ordered Si₀.₅Ge₀.₁₂₅Sn₀.₃₇₅ (space group P3m1) was studied in DFT-PBEsol, where its near-Fermi-level density of states (DOS, window half-width ≈ 0.4 eV) equals 0.060 states/eV per atom. Within DFT-HSE06, NbTi₂SiC₄ (space group P3m1) is found to have a near-Fermi-level density of states (DOS, window half-width ≈ 0.4 eV) of 0.291 states/eV per atom. Within vdW-DF2, a Hᵢ⁰ center in Mg₈LaZn₄ (space group I4/mmm) (52-site supercell) (remark: doubtful) is found to have a near-Fermi-level density of states (DOS, window half-width ≈ 0.4 eV) of 0.360 states/eV per atom. Nb₉Ni₂Pt₁₆ (space group C2/m) (two widely spaced dopants) was studied in DFT-PBEsol, where its near-Fermi-level density of states (DOS, window half-width ≈ 0.4 eV) equals 0.581 states/eV per atom and its E_int of the pair (< 0 for attraction) equals -0.004 eV. A neutral Rh vacancy (site 1 of 2) in MgRh2BiO6 (space group R3) (40-atom cell) was studied in GAM (remark: doubtful: the average over energy may be far from the value at the Fermi level itself, and can even change the other way), where its near-Fermi-level density of states (DOS, window half-width ≈ 0.4 eV) equals 0.303 states/eV per atom. LiNi₁₄Au₅ (space group I4/m) was studied in HSE12s (remark: doubtful: the run may have ended in a false, metastable or unconverged electronic or spin state), where its near-Fermi-level density of states (DOS, window half-width ≈ 0.4 eV) equals 0.237 states/eV per atom, its degree of spin polarisation around EF equals -11.46 % and its maximum local spin moment equals 1.034 Bohr magnetons. copper (space group Fm3̄m) was studied in DFT-HSE06, where its near-Fermi-level density of states (DOS, window half-width ≈ 0.4 eV) equals 0.247 states/eV per atom. A V_{Pd}⁰ center (next to 2 Ni and 10 Pd) in Pd₇Ni (space group Fm3̄m) (32-site supercell) was studied in DFT-r2SCAN (remark: doubtful: the cells may be in different spin or electronic states, so their differences needn't come from the stated change), where its near-Fermi-level density of states (DOS, window half-width ≈ 0.4 eV) equals 1.123 states/eV per atom, its degree of spin polarisation around EF equals -37.72 %, its M_tot per cell equals 13.43 Bohr magnetons and its maximum local spin moment equals 1.284 Bohr magnetons. Within DFT-HSE06, a V_{Ni}⁰ center (12-fold site) in YNi₃Zn₂ (space group Cmmm) (36-site supercell) is found to have a near-Fermi-level density of states (DOS, window half-width ≈ 0.4 eV) of 0.448 states/eV per atom. A Pd_{Co} center in Ta₂Co (space group I4/mcm) (substituted fraction x = 1/8) was studied in DFT-PBEsol (remark: doubtful: the average over energy may be far from the value at the Fermi level itself, and can even change the other way), where its near-Fermi-level density of states (DOS, window half-width ≈ 0.4 eV) equals 0.894 states/eV per atom. A V_{As}⁰ center (next to 6 Cu and 1 Mg) in MgCuAs (space group P3m1) (54-site supercell) was studied in r2SCAN+rVV10 (remark: doubtful: the average over energy may be far from the value at the Fermi level itself, and can even change the other way), where its near-Fermi-level density of states (DOS, window half-width ≈ 0.4 eV) equals 0.129 states/eV per atom. Ti₂PdSi₂ (space group P4/mbm) was studied in r2SCAN+SOC, where its near-Fermi-level density of states (DOS, window half-width ≈ 0.4 eV) equals 0.531 states/eV per atom.